r²SCAN+rVV10 run on Cs2KScBr6 (I4/m) finished: net magnetic moment = 0.00 μB/atom
HSEsol run on Tl₃SbTe₃ (R3m) finished: net magnetic moment = 0.00 μB/atom
r2SCAN run on GdTi₂Ni₃Sn₃ (P3m1) finished: net magnetic moment = 0.00 μB/atom
r2SCAN run on stibivanite-2M (VSb₂O₅) finished: net magnetic moment = 0.00 μB/atom
r2SCAN run on YbBe₂As₂ (P-3m1) finished: net magnetic moment = 0.00 μB/atom
r2SCAN run on Li₄SmMg₃ (Cmcm) (remark: 4f moments left out) finished: net magnetic moment = 0.00 μB/atom
r²SCAN+U run on Co2As2O5 (C2) finished: net magnetic moment = 0.00 μB/atom
r²SCAN+rVV10 run on BaZnAlF₇ (I4mm) finished: net magnetic moment = 0.00 μB/atom
r2SCAN run on CaFeAs (Pnma) (remark: the magnetic order is undecided) finished: net magnetic moment = 1.00 μB/atom
HSEsol run on KNa2BiCl6 (R3) finished: net magnetic moment = 0.00 μB/atom
r²SCAN+U run on CsFeO₂ (Pnma) finished: net magnetic moment = 0.00 μB/atom
r²SCAN+rVV10 run on Cu₃PSe₃S (Pmn2₁) finished: net magnetic moment = 0.00 μB/atom
r2SCAN run on Li₃Rh₃O₈ (R-3m) (remark: the magnetic order is undecided) finished: net magnetic moment = 0.00 μB/atom
r²SCAN+rVV10 run on Li₂SiTeO₆ (Pnn2) finished: net magnetic moment = 0.00 μB/atom
r2SCAN run on Nb₄Os₂B₃ (Pmma) finished: net magnetic moment = 0.00 μB/atom
r²SCAN+rVV10 run on LiSrCl3 (P63/mmc) finished: net magnetic moment = 0.00 μB/atom
PBE run on CaNiC2 (Amm2) finished: net magnetic moment = 0.00 μB/atom
r2SCAN run on UPt2Cd2 (I4/mmm) finished: net magnetic moment = 0.00 μB/atom
r2SCAN run on U₃P₃S (Cc) finished: net magnetic moment = 1.00 μB/atom
BEEF-vdW run on CdClF (P2₁3) finished: net magnetic moment = 0.00 μB/atom
r²SCAN+rVV10 run on AuTe₂I (Pmma) finished: net magnetic moment = 0.00 μB/atom
r²SCAN+rVV10 run on Rb₂CeI₆ (P-3m1) finished: net magnetic moment = 0.00 μB/atom
r2SCAN run on iron silicon sulfide (Fd-3m) (remark: the magnetic order is undecided) finished: net magnetic moment = 0.00 μB/atom
PBE run on Nb₆Ni₇Ga₆ (P3m1) finished: net magnetic moment = 0.00 μB/atom
r2SCAN run on Sr₅MnBi₃O (P4/nmm) finished: net magnetic moment = 0.00 μB/atom
r²SCAN+U run on K2Mn3V8O17 (P1) (remark: the magnetic order is undecided) finished: net magnetic moment = 0.00 μB/atom
r2SCAN run on CaAgI3 (P-3m1) finished: net magnetic moment = 0.00 μB/atom
r2SCAN run on AgPaF₆ (R-3m) finished: net magnetic moment = 0.00 μB/atom
r²SCAN+rVV10 run on TaNiAl (Cmcm) (remark: the magnetic order is undecided) finished: net magnetic moment = 0.00 μB/atom
r2SCAN run on PaUHf (P6₃/mmc) finished: net magnetic moment = 0.00 μB/atom
r2SCAN run on Lu2ThS4 (P2/m) finished: net magnetic moment = 0.00 μB/atom
r²SCAN+rVV10 run on LuAcS₃ (Cmcm) finished: net magnetic moment = 0.00 μB/atom